First-principles data

With harmonic transition-state theory on rev-vdW-DF2, we obtain for H2* → 2 H* on I-precovered Ru(0001) (5.9 I/nm²) (supercell area of 1.02 nm²) (remark: this method missed its lab check on clean surfaces' barriers) a decadic logarithm of the forward rate coefficient in s⁻¹ at 200 °C of 13.0, a decadic logarithm of the forward rate coefficient in s⁻¹ at 300 °C of 13.0, a decadic logarithm of the forward rate coefficient in s⁻¹ at 400 °C of 13.1, a log10 of the reverse rate constant in s⁻¹ at 300 °C, per site at unit coverages of 11.6 and a log₁₀ of the reaction probability per gas-surface collision at 300 °C, without blocking by the layer of 0.0. With harmonic transition-state theory on RPBE//rev-vdW-DF2, we obtain for *CH3NC → *CH2NC + *H over Mo(111) a decadic logarithm of the forward rate coefficient in s⁻¹ at 200 °C of 4.8, a decadic logarithm of the forward rate coefficient in s⁻¹ at 300 °C of 6.1, a decadic logarithm of the forward rate coefficient in s⁻¹ at 400 °C of 7.1 and a log10 of the reverse rate constant in s⁻¹ at 300 °C, per site at unit coverages of 5.7.